First-principles data

Task: estimate the PBEsol+D3(BJ) result for a 2D form of ordered InSe0.75S0.25.
Answer: computed widest gap in the density of states around E_F 1.470 eV and computed highest occupied to lowest unoccupied eigenvalue gap 1.470 eV

Q: What does HSE06 give for a sheet of MoTe2?
A: The computed widest gap in the density of states around E_F is 1.533 eV and the computed highest occupied to lowest unoccupied eigenvalue gap is 1.533 eV.

Task: estimate the r2SCAN0 result for stannite-type CuMn2InSe4 in I-42m, no. 121.
Answer: computed widest gap in the density of states around E_F 2.809 eV, computed highest occupied to lowest unoccupied eigenvalue gap 2.809 eV and largest on-site spin moment 4.536 Bohr magnetons

Task: estimate the PBEsol result for BeZn7Te8 in Amm2, no. 38.
Answer: computed widest gap in the density of states around E_F 1.484 eV and computed highest occupied to lowest unoccupied eigenvalue gap 1.484 eV